Computed values

r²SCAN on HSE06 geometries gives the complex formed by a substitutional indium atom and a chromium interstitial (In_Si–Cr_i) in diamond cubic Si (charge 0, spin 5/2, about C3v symmetry, nucleus: Si with 4 Si at 2.35 to 2.36 Å, 4.5 Å from the atom with the most spin, mean of 3 alike) a net unpaired spin inside the atomic Voronoi polyhedron of 0.008 electrons.
r²SCAN+rVV10 on rescaled rev-vdW-DF2 geometries predicts that N migration at Ti(0001) (toward the bulk) (1.9 N atoms/nm², from its most stable site on the surface to that up to 2.15 Å deep) (remark: the same calculation in rev-vdW-DF2 missed its lab check; magnetic, but relaxed without spin) has an overall classical barrier height (ZPE excluded) of 0.67 eV.
r²SCAN on r²SCAN+rVV10 geometries predicts that a surface O atom (bonded to 2 Zr, and to C of the adsorbate; level with the adsorbate-free surface's top heavy atom) beside intact adsorbed EtCOOH on bare m-ZrO2(-111) surface (coverage 0.75 per nm²) (remark: at best metastable, as a reacted form is lower; a bond of the surface opens) has an O Bader charge (ground state) of -1.27 e and a Bader charge of O with the core hole (hole charge included) of -0.76 e.
r²SCAN on r²SCAN+rVV10 geometries predicts that a surface Hf atom (bonded to 4 O and 2 F, and to F of the adsorbate; 0.8 Å below the adsorbate-free surface's top heavy atom) beside reacted NF3 (split into NO (with O from the slab, with no bond to the surface) and 3 × F (on Hf)) on fluorinated monoclinic HfO2(001), with 7.6 bridging F per nm² (coverage 0.95 per nm²) (remark: one of several forms of this termination; the surface is metastable, as it has a lower form; other products may be lower) has a Hf Bader charge (ground state) of 2.70 e and a Bader charge of Hf with the core hole (hole charge included) of 2.90 e.
HISS gives the complex formed by a substitutional phosphorus atom and a vacancy (PGe–VGe) in diamond-cubic Ge (Fd-3m, No. 227) (net spin 0 μB at charge -1 and 1 μB at charge -2) (remark: the spin is unsure; such values missed their lab check) a vertical optical emission energy, conduction band to defect, charge -1 before capture of 0.38 eV, a vertical photoionisation energy for electron release from charge state -2 of 0.60 eV, an E_em for hole capture at q = -2 (vertical, if radiative) of 0.46 eV and a Franck-Condon photoionization energy for hole release from charge -1 of 0.69 eV.
GGA-PBEsol gives rock salt Al0.75Sc0.25N with Mg on 8.33% of the cation sites and Zr on 8.33% of the cation sites (stress-free, one quasi-random Al28Sc12Zr4Mg4N48 cell) (remark: not checked against measurements) an a-axis lattice constant of 4.249 Å.
RPBE//r²SCAN+rVV10 gives initially unpassivated palladium (111) surface with bromine adsorbed to an areal density of 11.4 atoms/nm² (0.79 nm² cell) (remark: a rebuilt layer, which a real surface needn't reach; its electronic state is in doubt; r2SCAN+rVV10 missed its lab check on level shifts; r2SCAN+rVV10's magnetism here may be an artefact) a work function of 5.37 eV and a Φ(modified) − Φ(unmodified) of 0.34 eV.
HSE06 + transition-state theory with r²SCAN prefactors predicts that H interstitial in amorphous In-Ga-O (In:Ga = 1:2) (180-atom sample no. 4) (remark: a learned potential made the glass; the activation energy is too high, to judge by measurements) has a log10 of the diffusion pre-exponential factor D_0 in cm²/s, charge state +1, 100 to 400 °C of -1.4.
harmonic transition-state theory on rev-vdW-DF2 predicts that the reaction Cu(cyclo[CCHCHCHCH])* → Cu* + cyclo[CCHCHCHCH]* on Al/Cu-terminated η2-CuAl(001) (axes b < c < a) (remark: this method missed its lab check on barriers) has a log10 of the forward rate constant in s⁻¹ at 200 °C of 7.6, a log10 of the forward rate constant in s⁻¹ at 300 °C of 8.5, a log10 of the forward rate constant in s⁻¹ at 400 °C of 9.1 and a common logarithm of the rate constant of the back reaction in s⁻¹ per site, at 300 °C and unit coverages of 8.4.
r²SCAN+rVV10 gives polar o-HfO2 co-doped with cation-site La (6.25%) and anion-site H (3.12%) (stress-free, one quasi-random Hf30La2O62H2 cell) an average Born effective charge of La of 4.17 e, an average Born effective charge of Hf of 5.18 e, an average Born effective charge of O of -2.61 e and an average Born effective charge of H of -0.94 e.
r²SCAN + T-matrix and Boltzmann transport predicts that a phosphorus atom occupying an aluminum lattice site (PAl) in zinc-blende AlSb (charge +1, 1 unpaired electron, no free-carrier scattering, 1e20 defects/cm³, 300 K, relaxation-time approximation) (remark: this method missed its lab check on dopants that give free carriers; the defect's scattering is probably a little low; leaves out scattering by the defect's spin or reorientation) has a phonon frequency f_50 at 50% of the accumulated κ_ph of 1.6 THz and a phonon mean free path Λ corresponding to a normalized cumulative thermal conductivity of 50% of 180 nm.
rev-vdW-DF2 gives the reaction CH3CH2I* → C2H5* + I* on Mo(110) precovered with 2.7 CH2CHCH2 per nm² (1.12 nm² cell) (remark: this method missed its lab check on clean surfaces' barriers; any barrier to entering the layer is left out) an apparent activation energy relative to the gas-phase reactant of -0.83 eV.
r²SCAN + T-matrix predicts that an iridium atom occupying a silicon lattice site (IrSi) in 3C-SiC (F-43m, No. 216) (charge +1) (remark: not checked against measurements; the defect's scattering is probably a little low; a charged defect's resonance can depend on the cell's size) has a lowest resonance frequency in phonon scattering from the phase shifts, including broad resonances of 3.5 THz.
HSE06 on r²SCAN geometries gives a Zn atom (bonded to 4 O; 1.99 Å from the defect) at an O vacancy (charge +2; the missing O was bonded to 1 Ga and 3 Zn; nearest metals Zn at 2.0 Å, Zn at 2.4 Å, Zn at 2.6 Å, Ga at 2.6 Å and Zn at 3.0 Å) in Ga-Zn-O in the amorphous phase (Ga:Zn at. ratio 1:5) (remark: such values missed their lab check; a learned potential made the glass) a ⁶⁷Zn quadrupolar coupling constant C_Q of -12.9 MHz.
harmonic transition-state theory on optB88-vdW//rev-vdW-DF2 predicts that the decomposition of surface-bound CH3OH to surface-bound CH2OH and H on Ru(0001) with 11.8 coadsorbed F atoms per nm² (1.02 nm² cell) (remark: the same calculation in rev-vdW-DF2 missed its lab check on clean surfaces' barriers; the layer rearranges into a higher form than its reference, and a lower one may exist; the barrier may be too high, as the path starts above the reactants' lowest state) has a common logarithm of the rate constant of the back reaction in s⁻¹ per site, at 300 °C and unit coverages of 12.1.
rev-vdW-DF2 predicts that a parallel bilayer of CdI2-type ZnCl2 on HfS2 sliding from AbC AbC to AbC BcA stacking (sites lettered from the bottom, anions in capitals, strained to a common lattice) (remark: not checked against measurements) has a cell parameter a of 3.591 Å, a change in the potential step ΔV = V(vacuum above) − V(vacuum below) of -29.5 mV, a 2D ferroelectric polarization (half the magnitude of the out-of-plane dipole change per area on switching) of 0.131 pC/m and an interlayer shear strength τ_s out of AbC AbC stacking of 315 MPa.
GGA-PBEsol predicts that the solute Co on the (111) surface of Cu (Fm-3m) (unreconstructed, with the B step (close-packed, with a triangular microfacet), on the vicinal (332) surface with terraces 11.7 Å wide, one Co per 7.6 Å of step, with Co as an adatom on the terrace, in an fcc hollow) (remark: not checked against measurements; on a coarse k-mesh) has an energy relative to the most stable adatom site on the terrace of 0.01 eV.
harmonic transition-state theory on r²SCAN+rVV10//rev-vdW-DF2 gives the dissociation of adsorbed RuO2 into adsorbed RuO and O on the Al/Ru-terminated RuAl(110) surface (remark: the same calculation in rev-vdW-DF2 missed its lab check on barriers; the slab's lower magnetic state isn't used) a log10 of the forward rate constant in s⁻¹ at 200 °C of 8.8, a log10 of the forward rate constant in s⁻¹ at 300 °C of 9.5, a log10 of the forward rate constant in s⁻¹ at 400 °C of 10.1, a common logarithm of the rate constant of the back reaction in s⁻¹ per site, at 300 °C and unit coverages of 7.2 and a log10 of the reaction probability per incident gas molecule at 300 °C of 0.0.
r²SCAN+rVV10 predicts that the band of the C-C stretch of CH bonded to two C and Ir (mixed with the bend of CH bonded to two C and Ir; the higher in wavenumber of 2 such; one mode per cell) at the reacting site after the step RuCp2 → Ru(C5H5)* + C5H5* on O/Ir(111) at θ = 1/4 ML, fcc hollow sites, (2×2) (1.0 nm² cell) (remark: not checked against measurements; the product may have lower forms) has an IR intensity per cell with the field normal to the surface of 0.0 km/mol.
PBEsol on HSE06 geometries gives a manganese atom occupying a gallium lattice site (MnGa) in cubic GaAs (charge 0, spin 2, about C3v symmetry, nucleus: Mn with 4 As at 2.50 to 2.52 Å, part of the defect and with the most spin) a net unpaired spin inside the atomic Voronoi polyhedron of 4.182 electrons.
HSE06 on r²SCAN geometries predicts that the 102 O atoms in non-crystalline In–Ga–Zn oxide with [In]:[Ga]:[Zn] = 1:4:1 (defect-free, quenched sample 3) (remark: such values missed their lab check; a learned potential made the glass) has a mean absolute ¹⁷O quadrupolar coupling constant C_Q over all sites of 4.85 MHz, a ¹⁷O QCC C_Q (mean magnitude over the 83 oxygen atoms coordinated to 3 metal centers) of 5.24 MHz and a ¹⁷O QCC C_Q (mean magnitude over the 19 oxygen atoms coordinated to 4 metal centers) of 3.19 MHz.
LAK on r²SCAN geometries gives a Zn atom (bonded to 4 O; 3.82 Å from the defect) at an O vacancy holding two H (charge +2; as one H on metal and a hydroxyl; the missing O was bonded to 4 Zn; nearest metals Zn at 1.9 Å, Zn at 2.0 Å, Zn at 2.2 Å, Zn at 2.4 Å and Zn at 2.7 Å) in In-Zn-O in the amorphous phase (In:Zn at. ratio 1:5) (remark: such values missed their lab check; a learned potential made the glass) a ⁶⁷Zn quadrupolar coupling constant C_Q of 38.1 MHz.
r²SCAN gives an O atom (bonded to 1 Ga and 3 Zn; 2.61 Å from the defect) at interstitial H (charge +1; as a hydroxyl; nearest metals Zn at 2.4 Å, In at 2.7 Å, In at 2.7 Å, In at 2.8 Å and Zn at 2.9 Å) in non-crystalline In–Ga–Zn oxide with [In]:[Ga]:[Zn] = 2:1:2 (remark: such values missed their lab check; a learned potential made the glass; the sign means little, as η is near 1) a ¹⁷O C_Q of -1.96 MHz and an EFG asymmetry parameter η of 0.98.
TASK on r²SCAN+rVV10 geometries predicts that a short-circuited Ru(0001)/HfO2(111)/Ru(0001) capacitor with a polar Pca2_1 film (6 cation planes thick, hcp Ru strained to fit the film, abrupt single-domain model, polarization counted from cubic fluorite, with 1/2 O added for each outermost cation at its top interface, polarized toward the top interface) (remark: not checked against measurements) has a change in electron barrier height at the top interface relative to the stoichiometric interface of 0.53 eV.